Simulation summary

* Ga6P2As3Sb (space group Cm), (010) surface, 6.0 Å film: mBEEF ionization potential 5.62 eV